DFT results

Compound  Space group  System  Functional  Result
ordered Mg0.5Cd0.25Zn0.25O  R-3m, no. 166  -  SevenNet-0 (machine-learned potential)  formation energy -1.9 eV per atom
ZrNb2CN2(001) surface  I4/mmm, no. 139  thickness t = 13.3 Å  PBEsol  mean distance to the nearest neighbour 2.161 Å; distance between the film's outermost nuclei 11.25 Å; shortest distance between two atoms 2.029 Å
γ-LiAlO2  -  N_O, dopant: N, 6.25%  PBE  lattice constant a 5.242 Å; lattice constant c 6.317 Å; mean distance from the doped site to its 4 nearest neighbours 1.987 Å; change in volume per atom 1.153 %
PtBi2(100) surface  I4/mmm, no. 139  thickness t = 6.8 Å  PBEsol  density of states within about 0.2 eV of the Fermi level 0.557 states/eV per atom
TaNbC2  P4/mmm  (110) surface, 11.1 Å film  LDA  work function 3.8 eV
HfSiO4(110) surface  I41/amd, no. 141  thickness t = 4.7 Å  LDA  electron affinity 4.4 eV
ordered LiAl0.5Ga0.5Te2  I-4, no. 82  -  PBEsol  hole mass (harmonic mean over directions) 0.378 m_e; shear modulus (Hill average) 12.34 GPa; Young's modulus (Hill average) 32.52 GPa; highest zone-centre vibration of the computed cell 323.7 cm⁻¹; energy of mixing from LiGaTe2 and LiAlTe2 in the I-42d structure 0.737 meV/atom; Poisson's ratio (Hill average) 0.318
KO3Br  -  (11-20) thin film, thickness ≈ 12 Å, S substituted for the outermost O  PBE0@PBE  calculated smallest direct gap 5.301 eV